Computed values

LiAuAs2I8 (P1) was studied in r²SCAN, where its calculated energy gap equals 2.3 eV.